DFT results

| formula | space group | system | method | result |
|---|---|---|---|---|
| LaCoPtSi₂ | P4/nmm | ferromagnetic order | DFT (PBEsol) | lattice parameter along the a axis 4.166 Å; unit cell dimension c 9.682 Å; density ρ 8.878 g/cm3; average nearest-neighbour interatomic distance 2.537 Å |
| Ag2CuAu9 | C2/m | -0.75% biaxial strain in the (100) plane | DFT (r2SCAN) | lattice parameter along the a axis 14.16 Å; length of lattice vector b 5.771 Å; unit cell dimension c 4.971 Å; density ρ 16.77 g/cm3; average nearest-neighbour interatomic distance 2.838 Å; shortest Ag–neighbor distance in the first coordination shell 2.876 Å |
| LaSbO4 | I41/a | - | hybrid DFT (HSE06) | lattice parameter along the a axis 5.416 Å; unit cell dimension c 11.70 Å; density ρ 6.284 g/cm3; average nearest-neighbour interatomic distance 1.990 Å |
| KLiSn4Cl10 | I422 | - | DFT (r2SCAN) | lattice parameter along the a axis 7.872 Å; unit cell dimension c 13.91 Å; density ρ 3.372 g/cm3; average nearest-neighbour interatomic distance 2.706 Å |